First-principles data

formula, symmetry, case, theory, remark, result
orthorhombic ordered Hf₁.₅Ti₀.₅Ge, No. 42, -, OFR2, -, density of states within about 0.2 eV of the Fermi energy 0.396 states/eV per atom
trigonal Al2 Fe7, No. 164, +3.6% (0001) biaxial strain, HSE12s, -, density of states within about 0.2 eV of the Fermi energy 0.407 states/eV per atom; spin polarization near the Fermi level -45.45 %; largest local magnetic moment (spin contribution) 3.400 Bohr magnetons; E_strained − E_unstrained 14.78 meV atom⁻¹; ⟨σ_∥⟩ (tension positive) 6.793 GPa
cubic Fe1 Mn2 Sn1, No. 216, -, TM, -, density of states within about 0.2 eV of the Fermi energy 0.866 states/eV per atom; average v_F 2.587 10⁵ m/s; spin polarization near the Fermi level -9.82 %; largest local magnetic moment (spin contribution) 3.121 Bohr magnetons
Sc2Te, P-3m1, -, DFT-LDA, -, density of states within about 0.2 eV of the Fermi energy 1.633 states/eV per atom; average v_F 1.613 10⁵ m/s
hexagonal N2 S1 Sb1 Zr4, No. 187, -, r²SCAN, "doubtful: the average over energy may be far from the value at the Fermi level itself, and can even change the other way", density of states within about 0.2 eV of the Fermi energy 0.338 states/eV per atom
La2AlTe, P4/mmm, -, HSE, -, density of states within about 0.2 eV of the Fermi energy 0.692 states/eV per atom; average v_F 3.376 10⁵ m/s; c11 62.15 GPa; c12 77.97 GPa; c13 12.28 GPa; c33 128.0 GPa
orthorhombic Ga1 Mg1 Ru1, No. 47, +2.4% (100) biaxial strain, optB88-vdW, -, density of states within about 0.2 eV of the Fermi energy 0.684 states/eV per atom; average v_F 4.091 10⁵ m/s; E_strained − E_unstrained 8.286 meV atom⁻¹; ⟨σ_∥⟩ (tension positive) 2.870 GPa
monoclinic Ni2 Pd2 V1, No. 12, -, GGA-PBEsol, -, density of states within about 0.2 eV of the Fermi energy 1.230 states/eV per atom; shear modulus (VRH average) 78.26 GPa; Young's modulus (Voigt–Reuss–Hill average) 210.2 GPa; Poisson's ratio from the Hill-averaged bulk and shear moduli 0.343; polycrystalline longitudinal sound velocity 5.684 km/s; aggregate shear-wave velocity V_S 2.779 km/s
tetragonal Ir1 Pt1 Rh2, No. 119, -, HSE, -, density of states within about 0.2 eV of the Fermi energy 0.959 states/eV per atom; average v_F 5.222 10⁵ m/s
SrAu3Ag2, P6/mmm, -, r²SCAN, -, density of states within about 0.2 eV of the Fermi energy 0.385 states/eV per atom; direction-averaged Drude plasma frequency 6.054 eV; in-plane Drude plasma frequency 5.335 eV; c-axis Drude plasma frequency 7.282 eV; direction-averaged ρλ 13.06 10⁻¹⁶ Ω m²; ρλ perpendicular to the c-axis 15.93 10⁻¹⁶ Ω m²
orthorhombic Al1 O4 W1, No. 65, -, r²SCAN, -, density of states within about 0.2 eV of the Fermi energy 0.155 states/eV per atom
hexagonal Ag1 Na1 S1, No. 187, -, GGA-PBEsol, -, density of states within about 0.2 eV of the Fermi energy 0.047 states/eV per atom; shear modulus (VRH average) 9.50 GPa; Young's modulus (Voigt–Reuss–Hill average) 26.54 GPa; c11 99.95 GPa; c12 89.71 GPa; c13 11.23 GPa
tetragonal Ag2 Ga1 Si1 Sr1, No. 107, -, r²SCAN+D3(BJ)-ATM, -, density of states within about 0.2 eV of the Fermi energy 0.351 states/eV per atom; direction-averaged Drude plasma frequency 5.517 eV; in-plane Drude plasma frequency 4.790 eV; c-axis Drude plasma frequency 6.739 eV; direction-averaged ρλ 14.35 10⁻¹⁶ Ω m²; ρλ perpendicular to the c-axis 17.29 10⁻¹⁶ Ω m²
orthorhombic Rh2 W1, No. 63, -, HSE, -, density of states within about 0.2 eV of the Fermi energy 0.487 states/eV per atom
NbRuN2, Pmc21, -, MS1, -, density of states within about 0.2 eV of the Fermi energy 0.391 states/eV per atom
tetragonal As1 Dy2 O2, No. 139, at the lattice parameters of Sc₂AsO₂, GGA-PBEsol, -, density of states within about 0.2 eV of the Fermi energy 2.722 states/eV per atom; spin polarization near the Fermi level -94.11 %; largest local magnetic moment (spin contribution) 4.841 Bohr magnetons
monoclinic Cu2 Ni1 Sn4, No. 12, -, r²SCAN+rVV10, -, density of states within about 0.2 eV of the Fermi energy 0.323 states/eV per atom
B2 RuAl, Pm-3m, -3% uniaxial strain along [111], HSE, -, density of states within about 0.2 eV of the Fermi energy 0.617 states/eV per atom; average v_F 6.780 10⁵ m/s; E_strained − E_unstrained 14.82 meV atom⁻¹; applied uniaxial stress (σ > 0 for tension) -12.22 GPa
orthorhombic Hf4 N3 O1, No. 65, -, DFT-LDA, -, density of states within about 0.2 eV of the Fermi energy 0.338 states/eV per atom
Zr2Ir3Cd2, R-3m, -2.4% uniaxial strain along [1-100], rMS-RPBEl, -, density of states within about 0.2 eV of the Fermi energy 0.505 states/eV per atom
tetragonal Al1 In2, No. 140, -, HSEsol, -, density of states within about 0.2 eV of the Fermi energy 0.366 states/eV per atom
orthorhombic Au1 B2 Nb2, No. 65, -, DFT-LDA, -, density of states within about 0.2 eV of the Fermi energy 0.374 states/eV per atom
rhombohedral Ge2 Pb1 Si7, No. 160, -, r²SCAN+rVV10, -, density of states within about 0.2 eV of the Fermi energy 0.097 states/eV per atom
trigonal C1 Cu1 Nb2 S2, No. 156, at 5 GPa, MN15-L, -, density of states within about 0.2 eV of the Fermi energy 0.244 states/eV per atom
tetragonal Ru1 Ta1 V1 W1, No. 99, -1.5% uniaxial strain parallel to [110], HSE, -, density of states within about 0.2 eV of the Fermi energy 0.268 states/eV per atom; average v_F 4.293 10⁵ m/s; E_strained − E_unstrained 3.417 meV atom⁻¹; applied uniaxial stress (σ > 0 for tension) -4.725 GPa
cubic In3 Li1, No. 221, -, GGA-PBEsol, "doubtful: the k-mesh, or the interpolation on it, may be too coarse", density of states within about 0.2 eV of the Fermi energy 0.451 states/eV per atom; average v_F 10.56 10⁵ m/s
tetragonal Cu3 La4 Zn1, No. 123, at 8 GPa, WC, -, density of states within about 0.2 eV of the Fermi energy 1.058 states/eV per atom
orthorhombic Ag1 In1 Sr1, No. 44, -, r²SCAN+rVV10, -, density of states within about 0.2 eV of the Fermi energy 0.506 states/eV per atom
orthorhombic Mo1 Nb2 Ti1, No. 35, -, GGA-PBEsol, -, density of states within about 0.2 eV of the Fermi energy 1.280 states/eV per atom; average v_F 3.466 10⁵ m/s; shear modulus (VRH average) 42.34 GPa; Young's modulus (Voigt–Reuss–Hill average) 117.7 GPa; direction-averaged Drude plasma frequency 5.961 eV; direction-averaged ρλ 6.378 10⁻¹⁶ Ω m²
tetragonal Al1 Ti3, No. 139, -, r²SCAN, -, density of states within about 0.2 eV of the Fermi energy 0.949 states/eV per atom; average v_F 2.264 10⁵ m/s; direction-averaged Drude plasma frequency 3.256 eV; in-plane Drude plasma frequency 3.661 eV; direction-averaged ρλ 13.77 10⁻¹⁶ Ω m²; ρλ perpendicular to the c-axis 11.02 10⁻¹⁶ Ω m²
La4AlGa3, Cm, +1% biaxial strain in the (001) plane, GGA-PBEsol, -, density of states within about 0.2 eV of the Fermi energy 1.039 states/eV per atom; E_strained − E_unstrained 1.593 meV atom⁻¹; ⟨σ_∥⟩ (tension positive) 0.830 GPa
tetragonal Cd1 Cu1 O1 S1, No. 129, -1.5% (100) biaxial strain, TM, -, density of states within about 0.2 eV of the Fermi energy 0.256 states/eV per atom